[r²SCAN] TiRh5Ga2 in I4/mmm: plasma frequency = 3.04 eV, root-mean-square Fermi velocity = 2.65 ×10⁵ m/s, ρλ = 17.3 ×10⁻¹⁶ Ω m², ωp,min = 2.46 eV, ωp,max = 3.29 eV, product of bulk resistivity and mean free path (ρ0λ) along the optimal axis = 14.8 ×10⁻¹⁶ Ω m²
[r2SCAN+U] Na4Ni3Sb2O10 in C2/m: electron band mass = 0.42 m_0